Computed values

When the Pt₃Au₂(011̄5) surface in R3̄m is calculated with DFT (r2SCAN), the work function is 5.55 eV.

We ran DFT (r2SCAN) on the (021) surface of ScSiH in Cmcm and found that its work function is 4.56 eV.

When the V₅C₂(150) surface in C2/m is calculated with DFT (r2SCAN), the work function is 3.42 eV.

We ran DFT (r2SCAN) on the BaCuGe(112̄2) surface in P6̄m2 and found that its work function is 2.97 eV.

When the LiCu₆(101̄1) surface in R3̄ is calculated with DFT (r2SCAN), the work function is 3.47 eV.

When the (321) surface of W in Pm-3n is calculated with DFT (r2SCAN), the work function is 4.36 eV. In the lab, W (phase not stated) shows a work function of 4.5 eV ((321) face, 78 K, field emission).

When the ErB₂C₂(001) surface in P4/mbm is calculated with DFT (r2SCAN), the work function is 3.45 eV.

We ran r²SCAN+rVV10 on the Hf₄CO(100) surface in P2₁/c and found that its work function is 3.76 eV.

When the ThAl₄Si₂(021) surface in Cmmm is calculated with DFT (r2SCAN), the work function is 4.39 eV.

When the Th₃Cd₂C(210) surface in P4₁32 is calculated with DFT (r2SCAN), the work function is 3.02 eV.

When the Zr₅Ge₄(110) surface in P4₁2₁2 is calculated with DFT (r2SCAN), the work function is 4.23 eV.

We ran DFT (r2SCAN) on the MoPt₃(100) surface in Pmmn and found that its work function is 5.31 eV.

We ran DFT (r2SCAN) on the Ga(011) surface in C2/c and found that its work function is 4.13 eV. Experimentally, Ga (Cmce) has a work function of 4 eV.

When the Sc₆SbSe₄(001) surface in Cmcm is calculated with DFT-PBEsol, the work function is 2.60 eV.

When the rocksalt InTe(100) surface is calculated with r²SCAN+rVV10, the work function is 4.45 eV.

When the Bi₅Rh₂O₁₂(201̄) surface in C2/m is calculated with DFT (r2SCAN), the work function is 3.87 eV.

We ran DFT-PBEsol on the Ca₅CuPb₃(101̄1) surface in P6₃/mcm and found that its work function is 2.99 eV.

We ran DFT (r2SCAN) on the Mg₃InN(310) surface in Pm3̄m and found that its work function is 3.58 eV.

When the V₁₂CrSi₃(122) surface in Pmmm is calculated with DFT (r2SCAN), the work function is 3.96 eV.

We ran DFT (r2SCAN) on the Ti3P-type Nb₃Si(210) surface in P4₂/n and found that its work function is 3.96 eV.

When the TaCo₃Ga₂(011̄2) surface in P3̄m1 is calculated with DFT (r2SCAN), the work function is 4.60 eV.

When the La₄Te₃(201) surface in Cmmm is calculated with DFT (r2SCAN), the work function is 2.91 eV.

We ran DFT (r2SCAN) on the Fe₂Co₃Ga(112̄0) surface in P3̄m1 and found that its work function is 4.77 eV.

We ran DFT (r2SCAN) on the V₅Ge₃(411) surface in I4/mcm and found that its work function is 4.27 eV.

We ran DFT (r2SCAN) on the ZrCu₅(100) surface in F4̄3m and found that its work function is 4.62 eV.

When the (10-1) surface of Fe6Ga2Al in C2/m is calculated with DFT (r2SCAN), the work function is 3.94 eV.

We ran DFT (r2SCAN) on the cubic Laves phase YRh₂(100) surface and found that its work function is 3.61 eV.

We ran DFT (r2SCAN) on the Lu₃CO₂(101̄) surface in C2/c and found that its work function is 2.56 eV.

When the CaMg₄Ir(201) surface in Pmma is calculated with DFT (r2SCAN), the work function is 3.29 eV.

When the (001) surface of Sc5HfC4 in C2/m is calculated with DFT (r2SCAN), the work function is 2.88 eV.

We ran DFT (r2SCAN) on the (01-12) surface of Sc2Co3Cu in R-3m and found that its work function is 3.63 eV.

When the (310) surface of Nb4Fe4Si7 in I4/mmm is calculated with DFT (r2SCAN), the work function is 4.55 eV.